First-principles data

With DFT (LDA), we obtain for a sheet of ZrSnS4 an energy of formation of -0.98 eV per atom.

Calculations on ScNbS₄ in P2/m with PBE+D3(BJ) yield an energy of formation of -1.41 eV per atom.

Calculations on Al₆As₅P in P31m with SCAN (remark: doubtful: it includes the strain energy of another functional's geometry) yield an energy of formation of -0.62 eV per atom.

Calculations on ordered AlP₀.₂₅Sb₀.₅As₀.₂₅ in Cm with DFT-PBE yield an energy of formation of -0.32 eV per atom.